First-principles data

The (001) surface of rock-salt PbSe in Fm-3m (15.4 Å film) was studied in HSE06, where its calculated band gap Eg equals 1.07 eV. Experimentally, bulk PbSe (halite, Fm-3m) has a band gap of 0.27 eV.

Within vdW-DF, a two-dimensional (2D) nanosheet of BiNbC2 in R3m, rhombohedral (number of layers: 1) is found to have a calculated band gap Eg of 0.87 eV.

Within r2SCAN, Al6P3SbAs2 in Pm, monoclinic is found to have a calculated band gap Eg of 0.93 eV.

A sheet of Bi2Sb4Se9 was studied in HSE06+D3(BJ), where its calculated band gap Eg equals 1.07 eV.